GGA-PBEsol predicts that Ti3TaSi3Ge in Pm (remark: doubtful: it includes the strain energy of another functional's geometry) has a formation energy per atom of -0.70 eV/atom.

PET-OMAD-S (machine-learned potential) predicts that In4N3P in P-43m has a formation energy per atom of 0.06 eV/atom.